DFT results

GaAs, H-Mg pair (H_i–Mg_Ga), charge -1, spin 1/2, about Cs symmetry, nucleus: As with 1 H at 1.71 Å, 3 Ga at 2.45 to 2.57 Å and 1 Mg at 2.58 Å, 1.71 Å from the atom with the most spin by PBEsol on HSE06 geometries (remark: this charge is never the stable one; not fully relaxed; the isotropic part lacks core polarization; in a test radical the isotropic part was over 25% off the all-electron value) => isotropic ⁷⁵As hyperfine coupling a 511 MHz, axial ⁷⁵As hyperfine coupling b (A∥ = a + 2b) 17.7 MHz